Calculated properties

compound, case, method, remark, result
W-doped polar orthorhombic (Pca2_1) Hf0.5Zr0.5O2 with W on 6.25% of the cation sites and compensating vacancies on 3.12% of the cation sites, "mechanically free, single SQS configuration Zr15Hf14W2O64, uniform polarization flip, spacer layers turn polar and polar layers turn into spacers", DFT (r2SCAN), not checked against measurements; another path to the same state is lower, activation barrier for ferroelectric switching 60.4 meV per formula unit
polar orthorhombic (Pca21) Hf0.5Zr0.5O2 with Y on 12.5% of the cation sites and compensating vacancies on 3.12% of the O sites, "zero stress, single Hf14Zr14Y4O62 SQS, homogeneous polarization switching via Pbcm, O ions crossing the cation planes", DFT (r2SCAN), not checked against measurements, "activation barrier for ferroelectric switching 175.2 meV per formula unit; relative energy of the reversed state (initial state = 0, dopants not redistributed) 22.1 meV per formula unit; P_s = ΔP/2 along the c axis 71.0 μC/cm²"
polar orthorhombic (Pca21) HfO2 with Ti on 6.25% of the cation sites, "zero stress, single Hf30Ti2O64 SQS, homogeneous polarization switching via the tetragonal phase", HSE06 on r2SCAN+rVV10 geometries, not checked against measurements, activation barrier for ferroelectric switching 68.0 meV per formula unit
La-substituted wurtzite GaN (8.33% cation-site substitution), "no applied stress, one quasirandom Ga44La4N48 supercell, single-domain homogeneous reversal by way of the h-BN-type structure", DFT (LDA), not checked against measurements, "activation barrier for ferroelectric switching 424.6 meV per formula unit; relative energy of the reversed state (initial state = 0, dopants not redistributed) 1.2 meV per formula unit; P_s = ΔP/2 along the c axis 128.6 μC/cm²"
"Mg-substituted wurtzite Al0.75Sc0.25N, 6.25% on cation sites, with 2.08% of N sites vacant to compensate", "no applied stress, one quasirandom Al33Sc12Mg3N47 supercell, single-domain homogeneous reversal by way of the h-BN-type structure", HSE06 on r2SCAN+rVV10 geometries, not checked against measurements, activation barrier for ferroelectric switching 90.4 meV per formula unit
Sc-substituted wurtzite AlN (33.3% cation-site substitution), "(0001)-oriented film at +3% biaxial strain, single Al32Sc16N48 special quasirandom structure, lowest unconstrained polarization-switching path found for 48 formula units", DFT (PBEsol), not checked against measurements, activation barrier for ferroelectric switching 31.0 meV per formula unit
"polar orthorhombic (Pca21) HfO2 with Y on 12.5% of the cation sites, Si on 6.25% of the cation sites and compensating vacancies on 3.12% of the O sites", "stress-free, one quasi-random Hf26Y4Si2O62 cell, lowest unconstrained path found for polarization reversal in 32 formula units", DFT (LDA), not checked against measurements; the polar phase is strongly distorted, activation barrier for ferroelectric switching 98.6 meV per formula unit
"Hf0.5Zr0.5O2 (polar orthorhombic, No. 29) doped with Gd and Ta on 6.25% and 6.25% of the cation sites respectively", "zero stress, single Hf14Zr14Gd2Ta2O64 SQS, homogeneous polarization switching via Pbcm, O ions crossing the cation planes", DFT (PBEsol), not checked against measurements, "activation barrier for ferroelectric switching 143.4 meV per formula unit; relative energy of the reversed state (initial state = 0, dopants not redistributed) 0.3 meV per formula unit; P_s = ΔP/2 along the c axis 66.9 μC/cm²"
polar orthorhombic (Pca21) Hf0.5Zr0.5O2 with Ti on 6.25% of the cation sites, "uniform switching through the tetragonal structure, (111) film, ε_biax = -1%, one quasirandom Hf15Zr15Ti2O64 cell", DFT (r2SCAN), not checked against measurements, "activation barrier for ferroelectric switching 53.5 meV per formula unit; relative energy of the reversed state (initial state = 0, dopants not redistributed) 0.9 meV per formula unit; P_s = ΔP/2 along the c axis 53.5 μC/cm²"
polar orthorhombic (Pca21) Hf0.5Zr0.5O2 with Y on 6.25% of the cation sites and compensating vacancies on 1.56% of the O sites, "(001) layer under equibiaxial strain of 0%, one Hf15Zr15Y2O63 special quasi-random cell, domain-wall-free switching through Pbcm with oxygen displaced across the cation layers", r2SCAN+rVV10, not checked against measurements, "activation barrier for ferroelectric switching 149.7 meV per formula unit; relative energy of the reversed state (initial state = 0, dopants not redistributed) 3.5 meV per formula unit; P_s = ΔP/2 along the c axis 66.7 μC/cm²"
"ZnO (wurtzite), Li content 4.17% and Ga content 4.17% of cation sites", "no applied stress, one quasirandom Zn44Li2Ga2O48 supercell, single-domain homogeneous reversal by way of the h-BN-type structure", HSE06 on r2SCAN+rVV10 geometries, not checked against measurements, activation barrier for ferroelectric switching 119.6 meV per formula unit
Cr-substituted wurtzite AlN (4.17% cation-site substitution), "no applied stress, one quasirandom Al46Cr2N48 supercell, single-domain homogeneous reversal by way of the h-BN-type structure", HSE06 on r2SCAN+rVV10 geometries, not checked against measurements, activation barrier for ferroelectric switching 189.2 meV per formula unit
Mg-substituted wurtzite ZnO (50% cation-site substitution), "0 GPa, one Zn24Mg24O48 quasirandom supercell, lowest of the unconstrained ferroelectric switching paths found, 48 formula units", DFT (PBEsol), not checked against measurements; its saddle is one of uniform reversal, activation barrier for ferroelectric switching 35.3 meV per formula unit
polar orthorhombic (Pca21) Hf0.5Zr0.5O2 with Ce on 6.25% of the cation sites, "(001) film at -1% biaxial strain, one quasi-random Hf15Zr15Ce2O64 cell, uniform polarization reversal through the tetragonal structure", r2SCAN+rVV10, not checked against measurements, "activation barrier for ferroelectric switching 52.4 meV per formula unit; relative energy of the reversed state (initial state = 0, dopants not redistributed) 2.8 meV per formula unit; P_s = ΔP/2 along the c axis 54.4 μC/cm²"
polar orthorhombic (Pca21) Hf0.5Zr0.5O2 with Ga on 6.25% of the cation sites and compensating vacancies on 1.56% of the O sites, "uniform switching through the tetragonal structure, (001) film, ε_biax = 0%, one quasirandom Hf15Zr15Ga2O63 cell", DFT (LDA), not checked against measurements, "activation barrier for ferroelectric switching 45.3 meV per formula unit; relative energy of the reversed state (initial state = 0, dopants not redistributed) 36.8 meV per formula unit; P_s = ΔP/2 along the c axis 48.1 μC/cm²"
"orthorhombic Pca2_1 ZrO2:Ce with Ce on 6.25% of cation sites and the dopants put into adjacent cation planes in turn, the planes normal to the polar phase's c axis", "uniform switching with interconversion of polar and spacer layers, Zr30Ce2O64 supercell, no external stress", DFT (LDA), not checked against measurements, "activation barrier for ferroelectric switching 24.1 meV per formula unit; relative energy of the reversed state (initial state = 0, dopants not redistributed) -0.9 meV per formula unit; P_s = ΔP/2 along the c axis 53.0 μC/cm²"